DFT results

| formula | symmetry | system | functional | ionization potential [eV] |
|---|---|---|---|---|
| InGaAsP | #156 | (112̄0)-oriented surface, film 6.2 angstroms in thickness | GGA-PBE | 5.4 |